We ran HSE06 on the nitrogen-on-oxygen substitutional defect in InGaZnO₄ (amorphous, low density, 5.53 g/cm³) (at an O site originally bonded to Ga at 1.85 Å, Zn at 1.87 Å, Zn at 1.97 Å) (remark: a learned potential made the glass; not checked against measurements, and a related check on crystals missed; a single hole may be bound too weakly; one site in one model) and found that its effective correlation energy U is 0.99 eV.